PBEsol on HSE06 geometries run on sapphire (Al2O3), rhodium interstitial defect, charge 0, spin 1/2, about C1 symmetry, nucleus: Al with 6 O at 1.85 to 1.97 Å, 3.99 Å from the atom with the most spin finished: ²⁷Al quadrupolar coupling constant = 1.69 MHz, Voronoi spin population of the atom = 0.006 electrons
hybrid DFT (HSE06) run on AlN, defect pair of an oxygen substitutional on nitrogen and an yttrium substitutional on aluminum, charge 0, spin 1/2, about C1 symmetry, nucleus: Al with 4 N at 1.86 to 1.90 Å, 3.09 Å from the atom with the most spin (remark: this charge is never the stable one; the sign means little, as η is near 1) finished: ²⁷Al quadrupolar coupling constant = 2.21 MHz, quadrupole asymmetry parameter = 0.97
PBEsol on HSE06 geometries run on monoclinic HfO2 (P21/c), Al on Hf's site next to Ta on Hf's site, charge -1, spin 1/2, about C1 symmetry, nucleus: Al with 6 O at 1.85 to 2.10 Å, part of the defect, 3.76 Å from the atom with the most spin finished: ²⁷Al quadrupolar coupling constant = -2.82 MHz, Voronoi spin population of the atom = 0.001 electrons